an isolated system of one neutral sulfur atom and one neutral lead atom (zero of energy at infinitely separated atoms, lowest electronic state obtained) was studied in scalar-relativistic r²SCAN (remark: not checked against measurements), where its interatomic potential energy U(r) at r = 0.7 Å equals 645.1 eV, its interatomic potential energy U(r) at r = 0.8 Å equals 391.4 eV and its interatomic potential energy U(r) at r = 0.9 Å equals 242.7 eV.
Within scalar-relativistic Hartree-Fock, an isolated pair of neutral Pt and Bi atoms (lowest electronic state found, relative to the separate atoms) (remark: not checked against measurements) is found to have an interatomic potential energy U(r) at r = 1 Å of 404.7 eV and an interatomic potential energy U(r) at r = 1.1 Å of 261.4 eV.
an isolated system of one neutral zinc atom and one neutral rhodium atom (zero of energy at infinitely separated atoms, lowest electronic state obtained) was studied in scalar-relativistic ωB97M-V (remark: not checked against measurements), where its interatomic potential energy U(r) at r = 2.2 Å equals -1.054 eV.
Within scalar-relativistic Hartree-Fock, an isolated system of one neutral boron atom and one neutral palladium atom (zero of energy at infinitely separated atoms, lowest electronic state obtained) (remark: not checked against measurements) is found to have an interatomic potential energy U(r) at r = 0.125 Å of 10507.1 eV, an interatomic potential energy U(r) at r = 0.15 Å of 7618.7 eV, an interatomic potential energy U(r) at r = 0.2 Å of 4506.6 eV, an interatomic potential energy U(r) at r = 0.25 Å of 2877.7 eV, an interatomic potential energy U(r) at r = 0.3 Å of 1893.4 eV and an interatomic potential energy U(r) at r = 0.35 Å of 1286.1 eV.
an isolated pair of neutral Si and La atoms (lowest electronic state found, relative to the separate atoms) was studied in scalar-relativistic ωB97M-V (remark: not checked against measurements), where its interatomic potential energy U(r) at r = 0.6 Å equals 823.8 eV, its interatomic potential energy U(r) at r = 0.7 Å equals 495.2 eV, its interatomic potential energy U(r) at r = 0.8 Å equals 312.3 eV, its interatomic potential energy U(r) at r = 0.9 Å equals 209.5 eV, its interatomic potential energy U(r) at r = 1 Å equals 146.9 eV and its interatomic potential energy U(r) at r = 1.1 Å equals 102.4 eV.
Within scalar-relativistic LDA, an isolated system of one neutral neon atom and one neutral niobium atom (zero of energy at infinitely separated atoms, lowest electronic state obtained) (remark: not checked against measurements) is found to have an interatomic potential energy U(r) at r = 1.1 Å of 42.52 eV, an interatomic potential energy U(r) at r = 1.2 Å of 28.13 eV, an interatomic potential energy U(r) at r = 1.3 Å of 18.49 eV, an interatomic potential energy U(r) at r = 1.4 Å of 11.81 eV, an interatomic potential energy U(r) at r = 1.5 Å of 7.533 eV and an interatomic potential energy U(r) at r = 1.6 Å of 4.548 eV.
Within scalar-relativistic PBE0, an isolated system of one neutral lithium atom and one neutral platinum atom (zero of energy at infinitely separated atoms, lowest electronic state obtained) (remark: not checked against measurements) is found to have an interatomic potential energy U(r) at r = 0.125 Å of 9658.4 eV, an interatomic potential energy U(r) at r = 0.15 Å of 6858.4 eV, an interatomic potential energy U(r) at r = 0.2 Å of 3786.2 eV, an interatomic potential energy U(r) at r = 0.25 Å of 2312.9 eV, an interatomic potential energy U(r) at r = 0.3 Å of 1518.6 eV and an interatomic potential energy U(r) at r = 0.35 Å of 1039.4 eV.
an isolated system of one neutral silicon atom and one neutral strontium atom (zero of energy at infinitely separated atoms, lowest electronic state obtained) was studied in scalar-relativistic CCSD(T) (remark: not checked against measurements), where its interatomic potential energy U(r) at r = 0.25 Å equals 6159.4 eV, its interatomic potential energy U(r) at r = 0.3 Å equals 4009.3 eV, its interatomic potential energy U(r) at r = 0.35 Å equals 2750.4 eV, its interatomic potential energy U(r) at r = 0.4 Å equals 1976.9 eV, its interatomic potential energy U(r) at r = 0.45 Å equals 1467.0 eV and its interatomic potential energy U(r) at r = 0.5 Å equals 1093.4 eV.